DFT results

K2S(111) [Fm-3m] deposited on CaSnF6(01-12) [R-3] was studied in r2SCAN+rVV10 with HSE06 band edges, where its valence-band edge of K2S above that of CaSnF6 equals 7.34 eV and its conduction-band edge of K2S above that of CaSnF6 equals 2.72 eV.
Within r2SCAN with hybrid band edges, a La0.6Mg0.4O0.79N0.34/GaN gate stack (remark: a learned potential made the glass) is found to have a valence-band edge of GaN above that of La0.6Mg0.4O0.79N0.34 of -0.814 eV.
crystalline Hf3WC4 on amorphous HfSiO4 with 7 O/nm² between them was studied in r²SCAN (remark: a learned potential made the glass), where its vacuum work function of the separated metal slab equals 4.925 eV.
Within r²SCAN, TaSi2 on BeTe(001) is found to have an interfacial energy of 1.69 J/m^2.
a ZnTe/Zn0.375Cd0.625S0.0625Se0.9375 heterostructure, (001) orientation, at the in-plane lattice constant of ZnTe was studied in HSE06 with spin–orbit coupling, where its conduction-band edge of Zn0.375Cd0.625S0.0625Se0.9375 above that of ZnTe equals -1.177 eV, its valence-band edge of ZnTe above that of Zn0.375Cd0.625S0.0625Se0.9375 equals 0.713 eV, its calculated band gap E_g of ZnTe equals 1.989 eV and its calculated band gap E_g of Zn0.375Cd0.625S0.0625Se0.9375 equals 1.526 eV.
TiB on Si(110) was studied in r2SCAN with HSE06 band edges (remark: this method failed its lab check), where its electron barrier height equals 0.41 eV and its hole barrier height equals 0.71 eV.
Within r2SCAN+rVV10 with HSE06 band edges, R-3c Al2O3(01-12) on R-3c RhF3(01-12) is found to have a valence-band edge of Al2O3 above that of RhF3 of -0.72 eV and a conduction-band edge of Al2O3 above that of RhF3 of 4.28 eV.
Cu3Al(001) [Pmmn] on top of SrCuAs(0001) [P63/mmc] was studied in r2SCAN+rVV10 with HSE06 band edges (remark: this method failed a lab check: a barrier's change between two metals on one substrate), where its electron barrier height equals 0.77 eV and its hole barrier height equals -0.25 eV.